Calculations on magnesite (MgCO₃) (space group R3̄c) with GGA-PBE yield a total (electronic + ionic) dielectric constant of 7. As measured, it has a static permittivity of 8.1 (298 K).
With B3LYP, we obtain for TiBr₂ (titanium bromide) (space group P3̄m1) (remark: it relaxed far from the starting structure) a calculated direct band gap of 3.16 eV.